First-principles data

formula & system & method & remark & reaction energy at infinite separation of the adsorbed species [eV] \\
\hline
reaction cyclo[C(CH2CH3)CH2CH2CHCH]* → EtCpH* + H* on Mo(110) & EtCpH: 1-ethylcyclopentadiene & r2SCAN+rVV10//rev-vdW-DF2 & not checked against measurements & -0.59 \\
*CHNH → *CNH + *H over Ru(0001) & - & rev-vdW-DF2 & not checked against measurements & 0.05 \\